* (001) Ca2SrBaS4 surface [Imma], BaCaS2-terminated, with S beneath, from the bulk band edges: r2SCAN+rVV10 VBM depth below vacuum 4.53 eV
* Bi2MgBa2 [Cmc21], H at an interstitial site: HSE06 hybrid DFT (+1/-1) transition level above the valence band 0.26 eV, (+1/-1) transition level below the conduction band 0.69 eV
* BaHfSi3O9 [P-6c2], Er on Ba's site: r2SCAN with HSE06 band edges FWHM at 300 K of the luminescence from hole capture by a centre of charge 0 0.63 eV
* (110) BeAs2 surface [C2/c], terminated by 2 As, with BeAs beneath, from the bulk band edges: HSE06 hybrid DFT EA 4.53 eV
* (001) Au2Ti surface [I4/mmm], Au-terminated, with Ti beneath: r2SCAN meta-GGA surface energy σ 1.83 J/m2
* AlGa7As8 [F-43m], O at the As position, Wyckoff position 16e at (0.38, 0.38, 0.38): r2SCAN with HSE06 band edges emission FWHM at 300 K for electron capture in charge state +1 0.30 eV
* (101) ZrS surface [I41md], terminated by a half layer of S, with S and Zr beneath, from the bulk band edges: HSE06 hybrid DFT EA 4.42 eV
* Sc2GeTe4 [C2/m], Ge-on-Sc antisite, growth conditions most conducive to defect formation: r2SCAN+rVV10 with HSE06 band edges energy of formation for net charge -1 with the electron chemical potential at the VBM 0.40 eV
* CeNbO4 [C2/c], (010) surface, ending in 2 O over Ce: r2SCAN+U atom-projected moment m of the Ce atoms closest to the surface 0.94 μ_B
* Sc0.75Y1.25O3 [Ia-3], chemically disordered alloy: r2SCAN meta-GGA atomic volume 13.8 A^3/atom
* (001) AlGaCo2 surface [P4/mmm], terminated by a half layer of GaAl, with 2 Co beneath: r2SCAN meta-GGA scalar surface stress ½ Tr f (positive if tensile) 2.4 N/m
* (100) Fe4Mn8Y surface [Cm], YMn4-terminated, with Mn beneath: r2SCAN meta-GGA work function 4.06 eV
* cattierite (CoS2), (110)-oriented surface, S-terminated, with Co2S2 beneath: r2SCAN meta-GGA work function 5.44 eV
* Ba3InGaSn2 [Imm2], (011) surface, ending in Ba over Ba and Sn: r2SCAN meta-GGA work function 2.35 eV
* (100) Pt3MnO6 surface [Cmmm], terminated by a half layer of Pt, with 2 O beneath: r2SCAN meta-GGA position of filled surface states above the valence band edge 0.21 eV, scalar surface stress ½ Tr f (positive if tensile) -0.4 N/m
* Ga4CaO7 [C2/c], neutral O vacancy defect, Wyckoff position 8f (0.11, 0.25, 0.64), in the O-rich limit: r2SCAN meta-GGA ΔEf 4.11 eV
* MgZnSe2 [Pmn21], Mg vacancy: r2SCAN+rVV10 with HSE06 band edges unpaired electron number in the q = +2 state 0.00, unpaired electron number in the q = -1 state 1, unpaired electron number in the q = -2 state 0.00
* diamond cubic Si, Bi-Pt pair (Bi_Si–Pt_Si): HSE06 hybrid DFT (+1/0) donor level above the valence band 0.50 eV, (+1/0) donor level below the conduction band 0.64 eV
* BaBi2S4 [Cmcm], (100) surface, ending in BaBi2S4 over BaBi2S4, from the bulk band edges: HSE06 hybrid DFT EA 3.81 eV
* Ta3SBr7 [Cm], Te at the Br position, site 2a: 0.44 0 0.27: r2SCAN+rVV10 with HSE06 band edges unpaired electron number in the q = +1 state 0.00, unpaired electron number in the q = 0 state 1, unpaired electron number in the q = -1 state 0.00
* GaAl3N4 [Pmn21], interstitial H, in the growth that favours it most: r2SCAN with HSE06 band edges energy of formation for net charge +1 with the electron chemical potential at the VBM -0.12 eV, energy of formation for net charge 0 with the electron chemical potential at the VBM 3.67 eV, energy of formation for net charge -1 with the electron chemical potential at the VBM 6.15 eV
* monoclinic HfO2, Ca-F pair (Ca_Hf–F_O): PBE0 (remark: at or just beyond a band edge in HSE06) (-1/-2) double acceptor level above the valence band 6.21 eV, (-1/-2) double acceptor level below the conduction band 0.24 eV
* CrInTe4 [C2/m]: r2SCAN+rVV10 density of states at the Fermi level with spin-orbit coupling 0.53 per eV per atom
* beta-Ga2O3 [C2/m], N at an interstitial site: r2SCAN with HSE06 band edges (remark: further charges may be stable) (0/-1) acceptor level above the valence band 3.84 eV, (0/-1) acceptor level below the conduction band 0.34 eV
* SnCdCu2S4 [Pmn21], Mg at the Cu position, growth conditions most conducive to defect formation: r2SCAN with HSE06 band edges energy of formation for net charge +1 with the electron chemical potential at the VBM -0.21 eV, energy of formation for net charge 0 with the electron chemical potential at the VBM 0.91 eV, energy of formation for net charge -1 with the electron chemical potential at the VBM 2.31 eV
* Bi2ZnZr6 [P-62m]: r2SCAN meta-GGA enthalpy of formation -0.41 eV atom⁻¹
* (001) Zn5RuSc6 surface [Cmmm], terminated by 3 Sc, with RuZn2 beneath: r2SCAN meta-GGA work function 3.24 eV
* ScLiO2 [I41/amd], F at the O position: r2SCAN with HSE06 band edges (remark: further charges may be stable) unpaired electron number in the q = +1 state 0.00, unpaired electron number in the q = 0 state 1
* baddeleyite (ZrO2), Al-Al pair (Al_Zr–Al_Zr): r2SCAN meta-GGA lowest energy found at a separation of 4.56 Å relative to the nearest-neighbor pair (charge state -2) 0.07 eV
* (101) Al8O18B4 surface [C2/m], terminated by 2 O, with O, a half layer of Al2O2B4, Al and 2 O beneath: r2SCAN meta-GGA computed surface band gap 2.78 eV
* GaInCu2S4 [I-4], diffusion of interstitial Cu, ion charge: 1, path: the easiest that leads in all three directions: r2SCAN on a learned potential's paths migration barrier Em for 3D percolation 0.24 eV
* MgZn7O8 [Cm], Co on Mg's site, in the growth that favours it most: r2SCAN with HSE06 band edges energy of formation for net charge +2 with the electron chemical potential at the VBM -1.72 eV, energy of formation for net charge +1 with the electron chemical potential at the VBM -1.38 eV, energy of formation for net charge 0 with the electron chemical potential at the VBM 0.14 eV